Simulation summary

* CaHgO2 (R-3m): r²SCAN calculated band gap E$_g$ 2.8 eV
* Li3OCl (Pm-3m): HSE06 calculated band gap E$_g$ 6.4 eV